Calculations on Zn substituting for Cu in delafossite CuFeO2 (R-3m) (25% Zn) with PBEsol+SOC yield a density of states N(E) averaged over approximately E_F ± 0.4 eV of 0.680 states/eV per atom, a total spin moment per cell of 17.93 μB, a maximum spin magnetic moment on a single atom of 3.786 μB and a maximum absolute local orbital moment of 0.038 μB. Calculations on hexagonal Al1 N2 Sc3 (P6₃/mmc) with r2SCAN yield a density of states N(E) averaged over approximately E_F ± 0.4 eV of 0.326 states/eV per atom. With SOGGA, we obtain for Zr on the La site in orthorhombic Ga3 La2 Sn1 Zn4 (C222) (1 in 6) a density of states N(E) averaged over approximately E_F ± 0.4 eV of 0.286 states/eV per atom. Calculations on a neutral Ga vacancy (site 4 of 5) in Ba2InGa7 (P-4m2) (30-atom cell) with r²SCAN+rVV10+SOC yield a density of states N(E) averaged over approximately E_F ± 0.4 eV of 0.304 states/eV per atom. With SOGGA, we obtain for cubic Fe1 Ru1 Sc1 Zr1 (F-43m) (remark: doubtful) a density of states N(E) averaged over approximately E_F ± 0.4 eV of 0.985 states/eV per atom. With HSE06, we obtain for rhombohedral Mo5 N6 W1 (R32) a density of states N(E) averaged over approximately E_F ± 0.4 eV of 0.459 states/eV per atom. With PBEsol, we obtain for a neutral Ba vacancy in Ba2PdCu3Sb4 (P-4m2) (30-atom cell) a density of states N(E) averaged over approximately E_F ± 0.4 eV of 0.424 states/eV per atom. With MS1, we obtain for tetragonal Ga1 Ni6 W1 (P4/mmm) a density of states N(E) averaged over approximately E_F ± 0.4 eV of 0.745 states/eV per atom. With N12, we obtain for tetragonal Au3 Co3 Cu2 Sc8 (I4/mmm) a density of states N(E) averaged over approximately E_F ± 0.4 eV of 0.765 states/eV per atom. Calculations on Ge on the Sc site in rocksalt ScS (1 in 16) with HSE06 yield a density of states N(E) averaged over approximately E_F ± 0.4 eV of 0.387 states/eV per atom. With r²SCAN+rVV10, we obtain for Zn on the Al site (site 1 of 5) in tetragonal Al7 Au1 Sr2 (P4mm) (1 in 28) a density of states N(E) averaged over approximately E_F ± 0.4 eV of 0.285 states/eV per atom. Calculations on Tl on the In site (5-fold site) in triclinic Au2 Ca1 In2 (P-1) (1 in 12) with r2SCAN yield a density of states N(E) averaged over approximately E_F ± 0.4 eV of 0.300 states/eV per atom. With PBEsol, we obtain for a neutral missing C atom (next to 3 Al and 3 Ti) in rhombohedral Al4 C6 Ti3 (R-3m) (52-atom cell) a density of states N(E) averaged over approximately E_F ± 0.4 eV of 0.193 states/eV per atom. With HSE06, we obtain for trigonal In1 Nb6 S8 (P3) a density of states N(E) averaged over approximately E_F ± 0.4 eV of 0.173 states/eV per atom, a G_Hill of 68.33 GPa, a Hill Young's modulus E_H of 167.9 GPa, a C11 of 169.5 GPa, a C12 of 54.94 GPa and a C13 of 60.37 GPa. With vdW-DF2, we obtain for Pt2CuAl3 (P-4m2) a density of states N(E) averaged over approximately E_F ± 0.4 eV of 0.383 states/eV per atom. Calculations on monoclinic Al3 Ba1 Cu6 Eu2 (C2/m) with HSE06 yield a density of states N(E) averaged over approximately E_F ± 0.4 eV of 0.437 states/eV per atom, a spin polarization around the Fermi energy of -0.48 %, a maximum spin magnetic moment on a single atom of 6.982 μB and an E_mix (ref. BaCu₂Al and EuCu₂Al, both R-3m) of 5.670 meV per atom. With PBEsol, we obtain for Cd on the Mg site in tetragonal Bi1 In9 Mg2 (P4/mmm) (1 in 4) a density of states N(E) averaged over approximately E_F ± 0.4 eV of 0.425 states/eV per atom. Calculations on Sn on the Si site (5-fold site) in tetragonal Pd1 Si3 Sr1 (I4mm) (1 in 27) with r²SCAN-L yield a density of states N(E) averaged over approximately E_F ± 0.4 eV of 0.335 states/eV per atom. Calculations on monoclinic Al4 Pt7 Sn1 (Cm) (middle pair) with OFR2 yield a density of states N(E) averaged over approximately E_F ± 0.4 eV of 0.324 states/eV per atom. With BLYP, we obtain for rhombohedral Al54 Ir17 Ta1 (R3m) a density of states N(E) averaged over approximately E_F ± 0.4 eV of 0.197 states/eV per atom. Calculations on orthorhombic Ag14 Au1 Zn1 (Amm2) with r2SCAN yield a density of states N(E) averaged over approximately E_F ± 0.4 eV of 0.242 states/eV per atom. With LDA, we obtain for neutral interstitial C in cubic Cu7 Ir1 (Fm-3m) (32-atom cell) a density of states N(E) averaged over approximately E_F ± 0.4 eV of 0.355 states/eV per atom. Calculations on monoclinic Mo1 S8 W2 Zr1 (Cm) with HSE06+D3(BJ) yield a density of states N(E) averaged over approximately E_F ± 0.4 eV of 0.158 states/eV per atom. Calculations on In on the Ag site in monoclinic Ag2 Ba3 Pd7 (C2/m) (1 in 6) with HSE06 yield a density of states N(E) averaged over approximately E_F ± 0.4 eV of 0.222 states/eV per atom.